{"formula": "ScIn3O6", "sg": "#164", "case": "+1.6% uniaxial strain parallel to [11-20]", "xc": "SevenNet-0+D3(BJ) (machine-learned potential)", "V/N [Å^3/atom]": 13.5}
{"formula": "Au4Ga4SSe7", "sg": "#156", "case": "under 2 GPa pressure", "xc": "PBE+D3(BJ)", "V/N [Å^3/atom]": 23.4}
{"formula": "LaTiSi2", "sg": "#31", "xc": "DFT (PBEsol)", "V/N [Å^3/atom]": 19.6}
{"formula": "In2TeS", "sg": "#69", "case": "+2% (010) biaxial strain", "xc": "r2SCAN meta-GGA", "V/N [Å^3/atom]": 31.0}
{"formula": "MnFe2Co", "sg": "Pmmm", "xc": "MEAM (force field)", "V/N [Å^3/atom]": 11.6}
{"formula": "Cd2SSe", "sg": "#166", "xc": "DFT (PBE)", "V/N [Å^3/atom]": 22.1}
{"formula": "Zr6FeTe2", "sg": "#189", "case": "-1.5% uniaxial strain parallel to [1-100]", "xc": "DFT (PBEsol)", "V/N [Å^3/atom]": 20.4}
{"formula": "Sc3InAlN5", "sg": "#160", "case": "+1% (0001) biaxial strain", "xc": "DFT (PBEsol)", "V/N [Å^3/atom]": 11.1}